First-principles data

compound	system	method	remark	result
Si0.5Ge0.5(100), with OH on each dimer's Si and H on its Ge, on alternate sides of the row	reaction O-H* + MoO2Cl2 → O-MoO2Cl* + HCl (first ligand exchange), periodic surface cell, 1.22 nm²	transition-state theory on r²SCAN+rVV10	this method missed its lab check on barriers; one random arrangement of the alloy	log10 of the reaction rate per free site in s⁻¹ from the gas at 1 Torr and 100 °C 4.2; log10 of the reaction rate per free site in s⁻¹ from the gas at 1 Torr and 200 °C 3.4; log10 of the reaction rate per free site in s⁻¹ from the gas at 1 Torr and 300 °C 2.8; log10 of the reaction rate per free site in s⁻¹ from the gas at 1 Torr and 400 °C 2.5; log₁₀ of the first-order rate constant for reaction from the adsorbed state, in s⁻¹, at 100 °C 5.7; log₁₀ of the first-order rate constant for reaction from the adsorbed state, in s⁻¹, at 200 °C 7.1
Si(100)-(2×1):H with one H per dimer atom	etch step (*Si)2(*SiH)SiBr + H2O(g) → (*Si)2SiBr(OH) + *SiH2 (H2O breaking the Si-Si dimer bond), supercell cross-section 1.18 nm²	transition-state theory on r²SCAN+rVV10	this method missed its lab check on barriers	log10 of the reaction rate per free site in s⁻¹ from the gas phase at 1 Torr and 25 °C -17.5; log10 of the reaction rate per free site in s⁻¹ from the gas phase at 1 Torr and 250 °C -9.1; log10 of the reaction rate per free site in s⁻¹ from the gas phase at 1 Torr and 600 °C -4.4; base-10 logarithm of the first-order rate constant in s⁻¹ for reaction of the adsorbed reactant at 25 °C -12.4; base-10 logarithm of the first-order rate constant in s⁻¹ for reaction of the adsorbed reactant at 250 °C -2.2; base-10 logarithm of the first-order rate constant in s⁻¹ for reaction of the adsorbed reactant at 600 °C 3.1